First-principles data

r2SCAN+rVV10 run on As2Se3 in C2/m, monoclinic, Ti_As, 4i site, CN = 6 (Se), mean d = 2.68 Å (remark: this charge state isn't settled) finished: d_min(Ti–Se), q = +1 = 2.47 Å, magnitude of the Ti displacement from its lattice site for defect charge +1 = 0.06 Å, d_min(Ti–Se), q = -1 = 2.43 Å, magnitude of the Ti displacement from its lattice site for defect charge -1 = 0.17 Å